DFT results

We ran DFT-PBEsol on Fe3TiN4 (space group I-42m, no. 121) and found that its compression modulus is 268 GPa. When Cd8Ru3Nb5O28 (space group C2, no. 5) is calculated with DFT (r2SCAN), the magnetic moment per atom is 0.00 μB/atom.